DFT results

We ran HSE06 + SOC on ordered SrTe0.8S0.2 (space group I4/mmm) and found that its undoped electrical conductivity over relaxation time along the a axis at 900 K is 1.1e-05 ×10¹⁸ per Ω m s and its ratio of c-axis electrical conductivity to relaxation time at 900 K without doping is 5.6e-06 ×10¹⁸ per Ω m s.
We ran HSE06 + SOC on Bi2Sn3Te2S4 (space group R-3m) and found that its intrinsic Seebeck coefficient at 300 K is -3 μV K⁻¹ and its intrinsic Seebeck coefficient at 900 K is 9 μV K⁻¹.